Computed values

LAK on r2SCAN geometries gives an O atom (of a hydroxyl; neighbours Ga at 1.94 Å (which has 5 O), In at 2.32 Å (6 O), In at 2.59 Å (5 O); H at 0.970 Å; 0.97 Å from the defect) at interstitial H (charge -1; as a hydroxyl; nearest metals Ga at 2.3 Å, Ga at 2.6 Å, In at 2.6 Å, In at 2.9 Å and Ga at 3.1 Å) in amorphous In-Ga oxide (In:Ga = 1:1) (remark: such values missed their lab check; a learned potential made the glass; metals trap two of the electrons, and in HSE06 such forms are almost never as stable as charge +1; includes a lasting rearrangement of the glass) a ¹⁷O C_Q of -6.52 MHz and an asymmetry ηQ of the quadrupole coupling tensor of 0.21.

HSE06 on r2SCAN geometries gives an O atom (bonded to 2 Ga and 2 Zn; to 1 Ga and 2 Zn without the defect; 3.72 Å from the defect) at interstitial H (charge +1; as a hydroxyl; nearest metals Ga at 2.3 Å, Zn at 2.4 Å, Ga at 2.5 Å, Ga at 2.5 Å and Zn at 2.6 Å) in amorphous Ga-Zn oxide (Ga:Zn = 2:1) (remark: such values missed their lab check; a learned potential made the glass) a ¹⁷O C_Q of -3.58 MHz.

r²SCAN gives an O atom (bonded to 4 Zn at 1.95 to 2.06 Å) (the higher in coupling of 2 such) in amorphous Ga-Zn oxide (Ga:Zn = 1:5) (defect-free, quenched sample 6) (remark: such values missed their lab check; a learned potential made the glass) a ¹⁷O C_Q of 2.57 MHz and an asymmetry ηQ of the quadrupole coupling tensor of 0.35.

r²SCAN predicts that an O atom (bonded to 3 In at 2.06 to 2.13 Å) in amorphous In-Zn oxide (In:Zn = 5:1) (defect-free, quenched sample 7) (remark: such values missed their lab check; a learned potential made the glass) has a ¹⁷O C_Q of 4.88 MHz and an asymmetry ηQ of the quadrupole coupling tensor of 0.62.

r²SCAN gives an O atom (bonded to 3 Ga; 2.64 Å from the defect) at an O vacancy (charge +2; the missing O was bonded to 2 Ga; nearest metals Ga at 2.2 Å, Ga at 2.7 Å, Ga at 2.9 Å, In at 3.4 Å and In at 3.5 Å) in amorphous ternary oxide containing indium and gallium in a mole ratio of 1 to 2 (remark: such values missed their lab check; a learned potential made the glass) a ¹⁷O C_Q of 5.06 MHz and an asymmetry ηQ of the quadrupole coupling tensor of 0.53.

r²SCAN predicts that an O atom (bonded to 1 Ga and 3 Zn; 2.99 Å from the defect) at an O vacancy (charge 0; the missing O was bonded to 1 Ga and 3 Zn; nearest metals Zn at 1.5 Å, Ga at 1.7 Å, Zn at 2.2 Å, Zn at 2.2 Å and Zn at 3.3 Å) in amorphous ternary oxide containing gallium and zinc in a mole ratio of 1 to 2 (remark: such values missed their lab check; a learned potential made the glass; the sign means little, as η is near 1) has a ¹⁷O C_Q of 1.62 MHz and an asymmetry ηQ of the quadrupole coupling tensor of 0.96.

HSE06 on r2SCAN geometries gives an O atom (bonded to 2 In and 2 Ga; 3.28 Å from the defect) at interstitial H (charge -1; as a hydroxyl; nearest metals Ga at 2.5 Å, Ga at 2.6 Å, Ga at 2.6 Å, In at 2.8 Å and In at 2.8 Å) in amorphous oxide with a metal composition of In:Ga:Zn = 3:2:1 (remark: such values missed their lab check; a learned potential made the glass; it may ionize in a larger cell; metals trap two of the electrons, and in HSE06 such forms are almost never as stable as charge +1; includes a lasting rearrangement of the glass) a ¹⁷O C_Q of 2.94 MHz.

r²SCAN gives an O atom (bonded to 1 In and 2 Zn; 2.98 Å from the defect) at interstitial H (charge -1; as H on metal; nearest metals Zn at 1.8 Å, In at 1.9 Å, In at 2.3 Å, Zn at 2.8 Å and Zn at 3.2 Å) in amorphous ternary oxide containing indium and zinc in a mole ratio of 1 to 2 (remark: such values missed their lab check; a learned potential made the glass; usually not the lowest form at this charge; includes a lasting rearrangement of the glass) a ¹⁷O C_Q of 4.12 MHz and an asymmetry ηQ of the quadrupole coupling tensor of 0.34.

HSE06 on r2SCAN geometries gives an O atom (bonded to 3 Ga at 1.85 to 1.95 Å) in amorphous Ga-Zn oxide (Ga:Zn = 5:1) (defect-free, quenched sample 5) (remark: such values missed their lab check; a learned potential made the glass) a ¹⁷O C_Q of 6.73 MHz.

r²SCAN predicts that an O atom (bonded to 3 Ga at 1.83 to 1.97 Å) (the lower in coupling of 2 such) in amorphous oxide with a metal composition of In:Ga:Zn = 1:4:1 (defect-free, quenched sample 7) (remark: such values missed their lab check; a learned potential made the glass) has a ¹⁷O C_Q of 3.73 MHz and an asymmetry ηQ of the quadrupole coupling tensor of 0.58.

HSE06 on r2SCAN geometries predicts that an O atom (bonded to 4 In at 2.13 to 2.38 Å) in amorphous oxide with a metal composition of In:Ga:Zn = 5:1:6 (defect-free, quenched sample 6) (remark: such values missed their lab check; a learned potential made the glass) has a ¹⁷O C_Q of -2.50 MHz.

HSE06 on r2SCAN geometries gives an O atom (bonded to 1 In and 3 Zn; 3.19 Å from the defect) at an O vacancy (charge 0; the missing O was bonded to 1 In and 2 Zn; nearest metals Zn at 1.4 Å, Zn at 1.7 Å, In at 1.9 Å, Zn at 3.4 Å and Zn at 3.5 Å) in amorphous ternary oxide containing indium and zinc in a mole ratio of 1 to 1 (remark: such values missed their lab check; a learned potential made the glass) a ¹⁷O C_Q of -2.87 MHz.

LAK on r2SCAN geometries gives an O atom (bonded to 4 In; 2.56 Å from the defect) at interstitial H (charge -1; as H on metal; nearest metals In at 1.8 Å, In at 1.9 Å, Zn at 2.9 Å, In at 3.0 Å and In at 3.2 Å) in amorphous In-Zn oxide (In:Zn = 2:1) (remark: such values missed their lab check; a learned potential made the glass; usually not the lowest form at this charge) a ¹⁷O C_Q of -2.43 MHz.

r²SCAN gives an O atom (bonded to 3 Ga at 1.88 to 1.97 Å) in amorphous Ga-Zn oxide (Ga:Zn = 1:1) (defect-free, quenched sample 8) (remark: such values missed their lab check; a learned potential made the glass) a ¹⁷O C_Q of 6.35 MHz and an asymmetry ηQ of the quadrupole coupling tensor of 0.39.

r²SCAN predicts that an O atom (bonded to 1 In and 2 Ga at 1.88 to 2.21 Å) in amorphous oxide with a metal composition of In:Ga:Zn = 2:3:1 (defect-free, quenched sample 3) (remark: such values missed their lab check; a learned potential made the glass) has a ¹⁷O C_Q of 3.81 MHz and an asymmetry ηQ of the quadrupole coupling tensor of 0.50.

r²SCAN gives an O atom (bonded to 3 Ga at 1.86 to 2.02 Å) (the lower in coupling of 2 such) in amorphous Ga2O3 (defect-free, quenched sample 6) (remark: such values missed their lab check; a learned potential made the glass) a ¹⁷O C_Q of 5.17 MHz and an asymmetry ηQ of the quadrupole coupling tensor of 0.37.

HSE06 on r2SCAN geometries gives an O atom (bonded to 1 In, 1 Ga and 2 Zn at 1.88 to 2.25 Å) in amorphous oxide with a metal composition of In:Ga:Zn = 2:1:2 (defect-free, quenched sample 6) (remark: such values missed their lab check; a learned potential made the glass) a ¹⁷O C_Q of 3.41 MHz.

HSE06 on r2SCAN geometries gives an O atom (bonded to 2 In and 2 Zn at 1.94 to 2.29 Å) in amorphous oxide with a metal composition of In:Ga:Zn = 3:1:1 (defect-free, quenched sample 6) (remark: such values missed their lab check; a learned potential made the glass) a ¹⁷O C_Q of -1.86 MHz.

HSE06 on r2SCAN geometries predicts that an O atom (bonded to 3 In; 2.79 Å from the defect) at an O vacancy holding one H (charge -1; as H on metal; the missing O was bonded to 2 In and 1 Ga; nearest metals Ga at 1.9 Å, In at 2.2 Å, In at 2.3 Å, In at 3.0 Å and In at 3.6 Å) in amorphous ternary oxide containing indium and gallium in a mole ratio of 2 to 1 (remark: such values missed their lab check; a learned potential made the glass; it may ionize in a larger cell; metals trap two of the electrons, and in HSE06 such forms are almost never as stable as charge +1; includes a lasting rearrangement of the glass) has a ¹⁷O C_Q of 5.74 MHz.

HSE06 on r2SCAN geometries predicts that an O atom (bonded to 3 In and 1 Ga; 3.08 Å from the defect) at interstitial H (charge -1; as H on metal; nearest metals In at 1.8 Å, In at 2.3 Å, Ga at 2.4 Å, Ga at 2.6 Å and Ga at 2.9 Å) in amorphous ternary oxide containing indium and gallium in a mole ratio of 3 to 1 (remark: such values missed their lab check; a learned potential made the glass; it may ionize in a larger cell; usually not the lowest form at this charge) has a ¹⁷O C_Q of -2.51 MHz.

r²SCAN predicts that an O atom (bonded to 1 In, 1 Ga and 1 Zn at 1.84 to 2.09 Å) in amorphous oxide with a metal composition of In:Ga:Zn = 2:1:3 (defect-free, quenched sample 6) (remark: such values missed their lab check; a learned potential made the glass) has a ¹⁷O C_Q of 4.31 MHz and an asymmetry ηQ of the quadrupole coupling tensor of 0.08.

HSE06 on r2SCAN geometries gives an O atom (of a hydroxyl; neighbours Zn at 2.06 Å (which has 4 O), Zn at 2.07 Å (4 O), Zn at 2.12 Å (4 O); H at 0.972 Å; 0.97 Å from the defect) at interstitial H (charge +1; as a hydroxyl; nearest metals Zn at 2.3 Å, Zn at 2.4 Å, Zn at 2.5 Å, Zn at 2.8 Å and In at 3.3 Å) in amorphous ternary oxide containing indium and zinc in a mole ratio of 1 to 3 (remark: such values missed their lab check; a learned potential made the glass; includes a lasting rearrangement of the glass) a ¹⁷O C_Q of -5.18 MHz and an asymmetry ηQ of the quadrupole coupling tensor of 0.84.

r²SCAN predicts that an O atom (bonded to 2 Ga and 1 Zn; 3.56 Å from the defect) at an O vacancy (charge +2; the missing O was bonded to 2 Ga and 1 Zn; nearest metals Ga at 1.9 Å, Zn at 2.3 Å, Ga at 2.6 Å, Zn at 3.2 Å and Zn at 3.2 Å) in amorphous In-Ga-Zn oxide (In:Ga:Zn = 1:2:1) (remark: such values missed their lab check; a learned potential made the glass) has a ¹⁷O C_Q of 5.29 MHz and an asymmetry ηQ of the quadrupole coupling tensor of 0.06.

r²SCAN gives an O atom (bonded to 1 In and 2 Ga; 3.69 Å from the defect) at an O vacancy with one H 4.8 Å away (charge -1; as H on metal; the missing O was bonded to 1 In and 2 Zn; the metals nearest to the vacant site are In at 1.4 Å, Zn at 2.0 Å, Zn at 2.5 Å, Zn at 3.1 Å and Zn at 3.3 Å) in amorphous In-Ga-Zn oxide (In:Ga:Zn = 1:1:2) (remark: such values missed their lab check; a learned potential made the glass; metals trap two of the electrons, and in HSE06 such forms are almost never as stable as charge +1) a ¹⁷O C_Q of 4.90 MHz and an asymmetry ηQ of the quadrupole coupling tensor of 0.32.